First-principles data

formula & symmetry & theory & result \\
\hline
ZrVW & Imma & DFT-r2SCAN & density 10.33 g/cm³; energy above competing phases 11 meV/atom; cohesive energy 6.18 eV/atom; states at Fermi level 1.17 per eV per atom \\
Na$_3$Sr$_2$TaO$_6$ & Fddd & DFT-r2SCAN & density 5.08 g/cm³; energy above competing phases 18 meV/atom; cohesive energy 5.31 eV/atom \\
FeAl3Si2 & Pbcn & DFT-PBEsol & density 3.77 g/cm³; energy above competing phases -21 meV/atom; states at Fermi level 0.30 per eV per atom \\
CuAlSeS & Cc & DFT-r2SCAN & density 4.21 g/cm³; energy above competing phases 5 meV/atom; cohesive energy 4.10 eV/atom \\